{"formula": "tetragonal PbSe2Sn", "sg": "P4/nmm", "case": "(100) slab, 8.7 Å slab", "xc": "rev-vdW-DF2", "remark": "doubtful: it includes the strain energy of another functional's geometry", "specific surface energy [J/m²]": 0.38}
{"formula": "MoRh3Al2", "sg": "P4/mmm", "case": "(110) surface, 6.1 Å film", "xc": "r²SCAN", "specific surface energy [J/m²]": 2.42}
{"formula": "Y3Pt2Si3", "sg": "Cmcm", "case": "(110) surface, 7.8 Å film", "xc": "HSE", "remark": "doubtful: it includes the strain energy of another functional's geometry", "specific surface energy [J/m²]": 1.80}
{"formula": "NiCuSn2", "sg": "P-3m1", "case": "(11-20) surface, 8.0 Å film", "xc": "GGA-PBEsol", "specific surface energy [J/m²]": 1.27}
{"formula": "Mg2Zn3S4Se", "sg": "I-4m2", "case": "(100) surface, 3.9 Å film", "xc": "r2SCAN+D3(BJ)", "remark": "doubtful: it includes the strain energy of another functional's geometry", "specific surface energy [J/m²]": 0.58}
{"formula": "orthorhombic AgAu2CuSn2", "sg": "Cmme", "case": "(110) slab, 5.3 Å slab", "xc": "GGA-PBEsol", "specific surface energy [J/m²]": 0.69}
{"formula": "CoNi5", "sg": "Cmmm", "case": "(100) surface, 10.4 Å film", "xc": "SevenNet-0 (machine-learned potential)", "specific surface energy [J/m²]": 1.95}
{"formula": "NaCl-type yttrium antimonide", "case": "(001) slab, 15.3 Å slab", "xc": "HSE", "remark": "doubtful: it includes the strain energy of another functional's geometry", "specific surface energy [J/m²]": 0.58}
{"formula": "SrRhZn", "sg": "P4/nmm", "case": "(100) surface, 4.5 Å film", "xc": "HSE", "remark": "doubtful: it includes the strain energy of another functional's geometry", "specific surface energy [J/m²]": 0.84}
{"formula": "tetragonal AuCuPtTi", "sg": "I-4m2", "case": "(100) slab, 9.7 Å slab", "xc": "r2SCAN+SOC", "remark": "doubtful: it includes the strain energy of another functional's geometry", "specific surface energy [J/m²]": 1.94}
{"formula": "orthorhombic CaHf2N4Sc", "sg": "Imma", "case": "(110) slab, 6.9 Å slab", "xc": "r²SCAN", "specific surface energy [J/m²]": 1.37}
{"formula": "hexagonal HfPo", "sg": "P63/mmc", "case": "(10-10) slab, 12.8 Å slab", "xc": "r²SCAN", "specific surface energy [J/m²]": -0.09}